Simulation summary

At the hybrid DFT (HSE06) level, a Si dangling bond (backed by two O and one Si) with As in place of the Si near the interface of SiO2 on Si(001) (model 2) (0.9 Å into the amorphous SiO2 from interface 1) (remark: one site in one model) shows a net spin moment (charge state 0) of 0.00 μB, a length of the As atom's shortest bond, to O (charge state 0) of 1.788 Å and an intrinsic atomic orbital (IAO) charge of the As atom (charge state 0) of 0.91 e.
At the hybrid DFT (HSE06) level, H_i near SiO2 on polar-face 4H-SiC (model 3) (2.3 Å into the 4H-SiC from interface 2, the C face, (000-1), of 4H-SiC against SiO2, bonded to 1 C at charge +1, bonded to 3 Si at charge -1) (remark: one site in one model; its depth differs with its charge) shows a net spin moment (charge state -1) of 0.00 μB, a length of the H atom's shortest bond, to Si (charge state -1) of 1.754 Å and an intrinsic atomic orbital (IAO) charge of the H atom (charge state -1) of -0.30 e.